First-principles data

Q: What does r2SCAN give for the germanium–vacancy complex (Ge_Al–v_Al) in α-Al2O3 (space group R-3c) (net charge -2 e)?
A: The Bader charge of one Al atom 5.5 Å from the defect center is 2.53 e and the Bader charge of one Al atom 5.9 Å from the defect center is 2.52 e.

Task: estimate the r2SCAN result for interstitial C in wurtzite AlN (space group P63mc) (charge -2).
Answer: Bader charge of one Al atom 2.9 Å from the defect center 2.39 e, average net Bader charge of 2 nitrogen atoms at a distance of 3.1 Å from the defect centre -2.41 e, average net Bader charge of 2 nitrogen atoms at a distance of 3.2 Å from the defect centre -2.40 e and average net Bader charge of 2 aluminum atoms at a distance of 3.4 Å from the defect centre 2.40 e